Computed values

Task: estimate the r²SCAN+rVV10 result for YIn2GeTe4 (space group P2/m).
Answer: 400–700 nm absorption cross section per volume of a sphere in water in the small-particle limit 9.7 μm²/μm³ and 700–1350 nm absorption cross section per volume of a sphere in water in the small-particle limit 2.9 μm²/μm³

Task: estimate the r2SCAN result for Rh₂Ga₅ (space group C2/c, No. 15).
Answer: 400–700 nm absorption cross section per volume of a sphere in water in the small-particle limit 11 μm²/μm³ and 700–1350 nm absorption cross section per volume of a sphere in water in the small-particle limit 3.1 μm²/μm³

Task: estimate the r2SCAN result for Pd3Pb2S2 (space group R-3m).
Answer: 400–700 nm absorption cross section per volume of a sphere in water in the small-particle limit 15 μm²/μm³ and 700–1350 nm absorption cross section per volume of a sphere in water in the small-particle limit 5.3 μm²/μm³

Task: estimate the r2SCAN result for Y₄CuSe₃ (space group I4/mmm, No. 139).
Answer: 400–700 nm absorption cross section per volume of a sphere in water in the small-particle limit 23 μm²/μm³ and 700–1350 nm absorption cross section per volume of a sphere in water in the small-particle limit 12 μm²/μm³

Task: estimate the r2SCAN result for Sr₂NiAl₄Ge₂ (space group I4/mmm, No. 139).
Answer: 400–700 nm absorption cross section per volume of a sphere in water in the small-particle limit 9.5 μm²/μm³ and 700–1350 nm absorption cross section per volume of a sphere in water in the small-particle limit 3.6 μm²/μm³

Q: What does r²SCAN+rVV10 give for La4SbAsTe2 (space group P2/m)?
A: The 400–700 nm absorption cross section per volume of a sphere in water in the small-particle limit is 9.0 μm²/μm³ and the 700–1350 nm absorption cross section per volume of a sphere in water in the small-particle limit is 16 μm²/μm³.

Task: estimate the r2SCAN result for Y₆Pd₂In (space group Immm, No. 71).
Answer: 400–700 nm absorption cross section per volume of a sphere in water in the small-particle limit 23 μm²/μm³ and 700–1350 nm absorption cross section per volume of a sphere in water in the small-particle limit 5.5 μm²/μm³

Q: What does r2SCAN give for LaCuPO (space group P4/nmm, No. 129)?
A: The 400–700 nm absorption cross section per volume of a sphere in water in the small-particle limit is 7.0 μm²/μm³ and the 700–1350 nm absorption cross section per volume of a sphere in water in the small-particle limit is 14 μm²/μm³.

Q: What does r²SCAN+rVV10 give for BaAuTe₂ (space group I4̄2d, No. 122)?
A: The 400–700 nm absorption cross section per volume of a sphere in water in the small-particle limit is 9.3 μm²/μm³ and the 700–1350 nm absorption cross section per volume of a sphere in water in the small-particle limit is 3.7 μm²/μm³.

Task: estimate the r2SCAN result for La₅Ru₂Bi (space group I4/mcm, No. 140).
Answer: 400–700 nm absorption cross section per volume of a sphere in water in the small-particle limit 14 μm²/μm³ and 700–1350 nm absorption cross section per volume of a sphere in water in the small-particle limit 6.7 μm²/μm³

Q: What does r2SCAN give for V₂Ru₅As (space group Pbam, No. 55)?
A: The 400–700 nm absorption cross section per volume of a sphere in water in the small-particle limit is 6.0 μm²/μm³ and the 700–1350 nm absorption cross section per volume of a sphere in water in the small-particle limit is 1.9 μm²/μm³.

Q: What does r2SCAN give for Rh₅Pt₄ (space group I4/mmm, No. 139)?
A: The 400–700 nm absorption cross section per volume of a sphere in water in the small-particle limit is 7.9 μm²/μm³ and the 700–1350 nm absorption cross section per volume of a sphere in water in the small-particle limit is 1.6 μm²/μm³.

Q: What does r2SCAN give for CaNiCuGa (space group R3m, No. 160)?
A: The 400–700 nm absorption cross section per volume of a sphere in water in the small-particle limit is 28 μm²/μm³ and the 700–1350 nm absorption cross section per volume of a sphere in water in the small-particle limit is 5.4 μm²/μm³.

Task: estimate the r2SCAN result for La₄PtAg₂In (space group R3̄m, No. 166).
Answer: 400–700 nm absorption cross section per volume of a sphere in water in the small-particle limit 22 μm²/μm³ and 700–1350 nm absorption cross section per volume of a sphere in water in the small-particle limit 6.5 μm²/μm³

Q: What does r2SCAN give for Y₄PS₃ (space group Cmmm, No. 65)?
A: The 400–700 nm absorption cross section per volume of a sphere in water in the small-particle limit is 42 μm²/μm³ and the 700–1350 nm absorption cross section per volume of a sphere in water in the small-particle limit is 5.6 μm²/μm³.

Task: estimate the r2SCAN result for Au₇Ga₅ (space group P1̄, No. 2).
Answer: 400–700 nm absorption cross section per volume of a sphere in water in the small-particle limit 13 μm²/μm³ and 700–1350 nm absorption cross section per volume of a sphere in water in the small-particle limit 2.8 μm²/μm³

Q: What does r²SCAN+rVV10 give for Y6GaTe3S2 (space group C2/m)?
A: The 400–700 nm absorption cross section per volume of a sphere in water in the small-particle limit is 20 μm²/μm³ and the 700–1350 nm absorption cross section per volume of a sphere in water in the small-particle limit is 11 μm²/μm³.

Q: What does r2SCAN give for Ag₅AuIn₂ (space group Pbam, No. 55)?
A: The 400–700 nm absorption cross section per volume of a sphere in water in the small-particle limit is 19 μm²/μm³ and the 700–1350 nm absorption cross section per volume of a sphere in water in the small-particle limit is 1.9 μm²/μm³.

Task: estimate the r2SCAN result for FeNi3 (space group P4/mmm).
Answer: 400–700 nm absorption cross section per volume of a sphere in water in the small-particle limit 13 μm²/μm³ and 700–1350 nm absorption cross section per volume of a sphere in water in the small-particle limit 4.1 μm²/μm³

Q: What does r2SCAN give for Sr₂AgAu₆Si (space group C2/m, No. 12)?
A: The 400–700 nm absorption cross section per volume of a sphere in water in the small-particle limit is 27 μm²/μm³ and the 700–1350 nm absorption cross section per volume of a sphere in water in the small-particle limit is 4.6 μm²/μm³.

Task: estimate the r2SCAN result for Sc₅ZnAl₄ (space group P4/mmm, No. 123).
Answer: 400–700 nm absorption cross section per volume of a sphere in water in the small-particle limit 14 μm²/μm³ and 700–1350 nm absorption cross section per volume of a sphere in water in the small-particle limit 3.3 μm²/μm³

Task: estimate the r2SCAN result for ScHf₂P₂ (space group P4/mbm, No. 127).
Answer: 400–700 nm absorption cross section per volume of a sphere in water in the small-particle limit 14 μm²/μm³ and 700–1350 nm absorption cross section per volume of a sphere in water in the small-particle limit 4.8 μm²/μm³

Task: estimate the r2SCAN result for CaNi (space group Pnma, No. 62).
Answer: 400–700 nm absorption cross section per volume of a sphere in water in the small-particle limit 19 μm²/μm³ and 700–1350 nm absorption cross section per volume of a sphere in water in the small-particle limit 7.0 μm²/μm³

Q: What does r2SCAN give for Sr₄YIn₅ (space group P4/mmm, No. 123)?
A: The 400–700 nm absorption cross section per volume of a sphere in water in the small-particle limit is 24 μm²/μm³ and the 700–1350 nm absorption cross section per volume of a sphere in water in the small-particle limit is 7.1 μm²/μm³.

Q: What does r2SCAN give for InGaRhS4 (space group Imma)?
A: The 400–700 nm absorption cross section per volume of a sphere in water in the small-particle limit is 8.8 μm²/μm³ and the 700–1350 nm absorption cross section per volume of a sphere in water in the small-particle limit is 10 μm²/μm³.

Q: What does r2SCAN give for Sc2GaC (space group P63/mmc)?
A: The 400–700 nm absorption cross section per volume of a sphere in water in the small-particle limit is 23 μm²/μm³ and the 700–1350 nm absorption cross section per volume of a sphere in water in the small-particle limit is 5.6 μm²/μm³.

Q: What does r²SCAN+rVV10 give for Bi₂AsS (space group R3̄m, No. 166)?
A: The 400–700 nm absorption cross section per volume of a sphere in water in the small-particle limit is 6.1 μm²/μm³ and the 700–1350 nm absorption cross section per volume of a sphere in water in the small-particle limit is 3.1 μm²/μm³.

Task: estimate the r2SCAN result for BiInTaO6 (space group P42nm).
Answer: 400–700 nm absorption cross section per volume of a sphere in water in the small-particle limit 11 μm²/μm³ and 700–1350 nm absorption cross section per volume of a sphere in water in the small-particle limit 11 μm²/μm³

Task: estimate the r2SCAN result for Ni₂Au (space group Fd3̄m, No. 227).
Answer: 400–700 nm absorption cross section per volume of a sphere in water in the small-particle limit 19 μm²/μm³ and 700–1350 nm absorption cross section per volume of a sphere in water in the small-particle limit 4.5 μm²/μm³

Q: What does r2SCAN give for NiRh4Ga3 (space group R-3m)?
A: The 400–700 nm absorption cross section per volume of a sphere in water in the small-particle limit is 14 μm²/μm³ and the 700–1350 nm absorption cross section per volume of a sphere in water in the small-particle limit is 4.5 μm²/μm³.

Q: What does r2SCAN give for SrLaCuSi₃ (space group Fmmm, No. 69)?
A: The 400–700 nm absorption cross section per volume of a sphere in water in the small-particle limit is 13 μm²/μm³ and the 700–1350 nm absorption cross section per volume of a sphere in water in the small-particle limit is 5.6 μm²/μm³.

Q: What does r2SCAN give for SrRhGe₂Si (space group I4mm, No. 107)?
A: The 400–700 nm absorption cross section per volume of a sphere in water in the small-particle limit is 19 μm²/μm³ and the 700–1350 nm absorption cross section per volume of a sphere in water in the small-particle limit is 4.1 μm²/μm³.